Simulation summary

HfF₄(1̄11) surface, top Hf atom (originally bonded to 6 F) carrying 1 acac (the surface has 1 F fewer), simulation cell with a 1.78 nm² cross-section parallel to the surface / r2SCAN+rVV10 / atomic charge of Hf from Bader analysis: 2.87 e / net Bader charge of all ligands: -0.55 e / distance the Hf atom is displaced outwards: 0.05 Å / minimum Hf-surface bond length: 2.12 Å / number of surface atoms still bonded to the Hf atom: 4